Computed values

scheelite-type KReO4; r²SCAN; Bader partial charge averaged over K sites: 0.90 e; Bader partial charge averaged over Re sites: 2.95 e; Bader partial charge averaged over O sites: -0.96 e
C6H4CuN6O2 (P21/m); r2SCAN+rVV10; Bader partial charge averaged over Cu sites: 1.18 e; Bader partial charge averaged over C sites: 0.85 e; Bader partial charge averaged over O sites: -1.23 e; Bader partial charge averaged over N sites: -0.73 e; Bader partial charge averaged over H sites: 0.15 e